Calculated properties

| Crystal | Symmetry | Theory | Computed E_gap [eV] |
|---|---|---|---|
| tetragonal CuHg₂GaS₄ | No. 82 | MVS | 0.8 |